Within r²SCAN, Zr4GeO10 (space group R-3m) (remark: doubtful: it includes the strain energy of another functional's geometry) is found to have a ΔHf of -3.14 eV/atom.